Computed values

W3Ni2N [P4132] | r2SCAN | formation energy -0.19 eV per atom
rhombohedral Sc4Pd2Ag [#166] | r2SCAN | formation energy -0.54 eV per atom
orthorhombic CuIn3 [#62] | r2SCAN | formation energy 0.02 eV per atom
tetragonal Na3UO4 [#139] | r2SCAN+U | formation energy -2.65 eV per atom; vs observed: Na3UO4 (phase not stated): formation enthalpy -2025.1 kJ/mol (298 K)
monoclinic LiV5Cl12 [#12] | r2SCAN+U+rVV10 | formation energy -1.65 eV per atom
monoclinic GdRhCl6 [#5] | r2SCAN+rVV10 | formation energy -1.75 eV per atom
monoclinic CrTiSe4 [#10] | r2SCAN+rVV10 | formation energy -0.97 eV per atom
hexagonal Rb2TiF6 [#186] | r2SCAN | formation energy -3.53 eV per atom
rhombohedral Ba6Pd2AgAu [#146] | r2SCAN | formation energy -0.43 eV per atom
CaGeAs [P4/nmm] | r2SCAN | formation energy -0.75 eV per atom
orthorhombic Sc6CoIr5 [#65] | r2SCAN | formation energy -1.01 eV per atom
Co2Rh3Pt2 [Cmmm] | r2SCAN | formation energy -0.01 eV per atom
orthorhombic HfNb2Si [#63] | r2SCAN | formation energy -0.50 eV per atom
monoclinic Ag3NpCl7 [#8] | r2SCAN+U | formation energy -1.25 eV per atom
tetragonal SrPtIn5 [#123] | r2SCAN | formation energy -0.50 eV per atom
tetragonal TbCoSi3 [#107] | r2SCAN | formation energy -0.64 eV per atom
monoclinic Cs3NiCl5 [#12] | r2SCAN+U+rVV10 | formation energy -1.86 eV per atom
hexagonal CaPt2Zn3 [#191] | r2SCAN | formation energy -0.70 eV per atom
orthorhombic Y5Co2Sb [#69] | r2SCAN | formation energy -0.40 eV per atom
rhombohedral Y3ScAl8 [#160] | r2SCAN | formation energy -0.56 eV per atom
NaNdSiS4 [P21/m] | r2SCAN | formation energy -1.56 eV per atom
monoclinic WTe3 [#14] | r2SCAN+rVV10 | formation energy -0.01 eV per atom
rhombohedral Rb4Ce3BiS8 [#166] | r2SCAN+rVV10 | formation energy -1.83 eV per atom
Li4Mn3Fe3Te2O16 [Cm] | r2SCAN+U | formation energy -1.81 eV per atom